formula & symmetry & system & functional & remark & result & experiment \\
\hline
orthorhombic SrMg$_{2}$O$_{3}$ & Immm & - & DFT (r2SCAN) & - & ρ 4.18 g/cm^3; energy above the convex hull of competing phases 70 meV per atom; cohesion energy 5.19 eV atom⁻¹ & - \\
triclinic ordered BeCdGe$_{2}$Sb$_{0.125}$P$_{3.875}$ & P1 & (11$\bar{1}$) slab & DFT (r2SCAN) & - & surface energy 0.83 J/m2 & - \\
rhombohedral HgInAsSe & R3m & - & hybrid DFT (HSE06) & - & formation enthalpy -0.35 eV atom⁻¹ & - \\
La2CdBi4 & P-4m2 & - & r2SCAN+rVV10 & - & E$_{form}$ of the lowest-energy stoichiometric antisite pair 1.31 eV & - \\
tetragonal Ag$_{2}$SiP$_{2}$ & I$\bar{4}$2d & (211) slab & DFT (r2SCAN) & - & surface energy 0.90 J/m2 & - \\
tetragonal V$_{4}$Zn$_{5}$ & I4/mmm & (110) slab & DFT (r2SCAN) & - & surface energy 1.66 J/m2 & - \\
full-Heusler Ni$_{2}$NbGa & - & - & r2SCAN+rVV10 & - & modulus of rigidity (G) 50 GPa; Young's modulus E 140 GPa & - \\
tetragonal Cd$_{2}$OTe & I$\bar{4}$2d & Cl interstitial & the study of a defect (r2SCAN, against HSE06's band edges) & - & E$_{form}$ (mid-gap Fermi level, growth conditions favoring the defect) 0.90 eV; formation energy of the interstitial with the Fermi level at midgap, referenced to the pure element -0.81 eV & - \\
monoclinic Hf$_{3}$Zr$_{2}$N$_{4}$ & C2/m & (001) slab & DFT (r2SCAN) & - & surface energy 2.24 J/m2 & - \\
Ca2AlO3Cl & P4/nmm & - & hybrid DFT (HSE06) & - & calculated band gap 5.67 eV & - \\
VO & C2/m & - & DFT (r2SCAN) & - & magnetic moment per atom 0.00 μ_B/atom & - \\
Mo24ZnSi7 & Im-3 & - & DFT (r2SCAN) & - & magnetic moment per atom 0.00 μ_B/atom & - \\
monoclinic NaAu$_{9}$Zn$_{3}$ & C2/m & (001) slab & DFT (r2SCAN) & on (001), next to Au and Zn & r2SCAN final-state (FS) energy of H$_{2}$ split into neighbouring adsorbates 0.63 eV & - \\
hexagonal Y$_{2}$TcAl$_{3}$ & P6$_{3}$/mmc & - & DFT (r2SCAN) & - & modulus of rigidity (G) 62 GPa; Young's modulus E 155 GPa & - \\
orthorhombic InAl$_{2}$N$_{3}$ & Cmc2$_{1}$ & - & DFT-LDA & - & bulk elastic modulus 189 GPa & - \\
triclinic CoNi$_{7}$Ge$_{8}$ & P$\bar{1}$ & - & DFT (r2SCAN) & - & formation enthalpy -0.24 eV atom⁻¹ & - \\
monoclinic Y2O3 & C2/m & - & DFT (r2SCAN) & - & ρ 5.45 g/cm^3; energy above the convex hull of competing phases 34 meV per atom; cohesion energy 7.19 eV atom⁻¹ & density = 5.43 g/cm³ (monoclinic); Y2O3 (cubic, Ia-3): cohesive energy = 7.2726 eV per atom (0 K) \\
Ga2Al4O9 & C2/m & - & hybrid DFT (HSE06) & - & calculated E$_{g}$^dir 5.61 eV; calculated band gap with SOC 5.51 eV & - \\
monoclinic CF$_{4}$ & C2/c & - & r2SCAN+rVV10 & - & modulus of rigidity (G) 5 GPa; Young's modulus E 14 GPa & - \\
tetragonal MoB & - & (100) slab, slab: large & RPBE & - & RPBE adsorption energy of CO -2.08 eV & - \\
rhombohedral Li$_{3}$ScO$_{3}$ & R$\bar{3}$ & - & hybrid DFT (HSE06) & - & calculated E$_{g}$^dir 6.75 eV & - \\
monoclinic Zr$_{2}$Ni$_{6}$Cu & C2/m & (021) slab, without spin polarization & DFT (r2SCAN) & - & surface energy 2.32 J/m2 & - \\
TcSi23O48 & P1 & - & DFT (r2SCAN) & - & ρ 1.48 g/cm^3; energy above the convex hull of competing phases 68 meV per atom; cohesion energy 6.37 eV atom⁻¹ & - \\
chalcopyrite CuAlS$_{2}$ & I$\bar{4}$2d & (101) slab & HSE06, as a correction to r2SCAN+rVV10 & - & IP_HSE06 6.29 eV; electron affinity χ of the lowest-energy surface calculated with HSE06 3.15 eV & - \\